First-principles data

Formula; Space group; Case; Method; Computed band gap [eV]
C3GeMoTi; P3m1, trigonal; -1.6% biaxial strain in the (0001) plane; hybrid DFT (HSE06); 0.00
AlGa2NO7; Cm; -; hybrid DFT (HSE06); 4.29
Cl6Cu3KRb2; C2/m, monoclinic; -; hybrid DFT (HSE06); 4.76
ordered Mg0.5Cd0.5Ag; Fm-3m, cubic; -; WC; 0.00